DFT results

crystal & system & method & result \\
\hline
clean W(110) & reaction Ta(NtBu)(NMe2)3 → C10H26N4Ta* + H* (by C-H scission; Ta(NtBu)(NMe2)3 = (tert-butylimido)tris(dimethylamido)tantalum) at a full inhibitor layer of aniline (bound by aniline → C6H6N* + ½ H2; 2.0 per nm²), 1.48 nm² supercell & r²SCAN+rVV10 & length of the reacting C–H bond in the transition-state structure 1.52 angstrom; length of the reacting H–W bond in the transition-state structure 1.83 angstrom; length of the reacting C–W bond in the transition-state structure 2.55 angstrom \\
bare Ru(0001) & reaction Ru(tmm)(CO)3 → C7H5O3Ru* + H* (by C-H scission; Ru(tmm)(CO)3 = tricarbonyl(trimethylenemethane)ruthenium) at a full inhibitor layer of 1,2,4-triazole (bound by triazole → C2H3N3*; 3.8 per nm²), 1.57 nm² cell & r²SCAN+rVV10 & length of the reacting C–H bond in the transition-state structure 1.50 angstrom; length of the reacting H–Ru bond in the transition-state structure 1.93 angstrom; length of the reacting C–Ru bond in the transition-state structure 2.12 angstrom \\